Ni1 Pd1 Zn5 (P4/mmm), substitutional Al impurity at the Ni site, on 1 of 4 sublattice sites / PBEsol / DOS near EF (about ±0.4 eV) 0.337 states/eV per atom
Mg5La2Y (I4/mmm) / PBEsol / DOS near EF (about ±0.2 eV) 0.947 states/eV per atom / VRH shear modulus G 15.86 GPa / polycrystalline Young's modulus (Hill) 41.71 GPa / single-crystal elastic constant C11 69.93 GPa / single-crystal elastic constant C12 4.71 GPa / single-crystal elastic constant C13 36.43 GPa
full-Heusler Co2FeAl, substitutional Ga impurity at the Co site, on 1 of 16 sublattice sites / MS-PBEl / DOS near EF (about ±0.4 eV) 0.295 states/eV per atom / DOS spin polarization near EF 30.98 % / total spin moment ms of the cell 40.11 μ_B / maximum site-projected spin moment 2.853 μ_B
tetragonal AgGaS2, substitutional Cr impurity at the Ag site, on 1 of 8 sublattice sites / PBEsol / total spin moment ms of the cell 4.928 μ_B / maximum site-projected spin moment 3.839 μ_B
corundum-type Ga2O3, substitutional Hg impurity at the Ga site, on 1 of 16 sublattice sites / vdW-DF-cx / total spin moment ms of the cell 0.999 μ_B / maximum site-projected spin moment 0.176 μ_B
NbNiGe (Pnma), (010) surface, 7.5 Å film / r2SCAN+rVV10 / surface energy γ 2.71 J/m^2
La3RuIn (P63/mmc), (10-10) surface, 19.5 Å film / r2SCAN+rVV10 / theoretical band gap 0.00 eV
ordered La2YP0.5Sb2.5 (P-1) / r2SCAN / DOS near EF (about ±0.4 eV) 0.128 states/eV per atom / formation energy referenced to the C2/m phases of La6PSb5 and Y6PSb5 14.15 meV/atom
Ca2 Ga1 In8 (Cmmm), substitutional Cd impurity at the In site (site 3 of 3), on 1 of 24 sublattice sites / PBEsol / substitutional energy 0.03 eV
Au8 Co1 (I4/mmm), (100)-oriented surface, t_film = 8.7 Å / PET-OMat-S (machine-learned potential) (remark: not the ground state) / surface energy γ 0.92 J/m^2
ordered Ga0.5Al0.5Te0.5Se0.5 (P3m1), neutral Al vacancy (site 3 of 4), supercell size: 48 atoms / rVV10 (remark: doubtful) / total spin moment ms of the cell 0.374 μ_B / maximum site-projected spin moment 0.026 μ_B
Hf2 In1 Te4 (P2/m), neutral In-on-Hf antisite (site 2 of 2), supercell size: 28 atoms / PBEsol / DOS near EF (about ±0.4 eV) 0.355 states/eV per atom